DFT results

formula	symmetry	case	functional	result
Sc$_3$SiSe$_2$ (010)	C2/c	17.2 Å film	HSE	mean density of states in a window of roughly ±0.2 eV centred on E$_F$ 0.313 states/eV per atom
ZrV$_2$SnSe$_8$	C2	two-dimensional (2D) nanosheet, 1 layer	rVV10	mean density of states in a window of roughly ±0.2 eV centred on E$_F$ 0.452 states/eV per atom; DOS spin polarization near E$_F$ 75.61 %; maximum site-projected spin moment 1.280 μ_B
SrLaZn$_2$Si$_2$	-	film with its surfaces parallel to the (11-20) planes, about 8 Å thick (on the ordered crystal's own axes)	r²SCAN	mean density of states in a window of roughly ±0.2 eV centred on E$_F$ 0.564 states/eV per atom
Fe2CoB2	P4/mbm	(101) surface, 5.0 Å film	r²SCAN	mean density of states in a window of roughly ±0.2 eV centred on E$_F$ 0.618 states/eV per atom; DOS spin polarization near E$_F$ -38.42 %; maximum site-projected spin moment 2.924 μ_B
Sc$_3$Rh$_2$In$_3$ (10-10)	P-62m	6.4 Å film	HISS	mean density of states in a window of roughly ±0.2 eV centred on E$_F$ 0.607 states/eV per atom
Fe$_3$PdNi$_6$ (100)	P2$_1$/m	12.6 Å film	r²SCAN	mean density of states in a window of roughly ±0.2 eV centred on E$_F$ 0.770 states/eV per atom; DOS spin polarization near E$_F$ -60.91 %; maximum site-projected spin moment 3.236 μ_B
CoNi$_2$B (110)	Cmcm	7.8 Å film	GGA-PBEsol	mean density of states in a window of roughly ±0.2 eV centred on E$_F$ 1.009 states/eV per atom; DOS spin polarization near E$_F$ -52.13 %; maximum site-projected spin moment 1.584 μ_B
Ta$_6$Mo$_5$Co (001)	Immm	20.2 Å film	HISS	mean density of states in a window of roughly ±0.2 eV centred on E$_F$ 0.466 states/eV per atom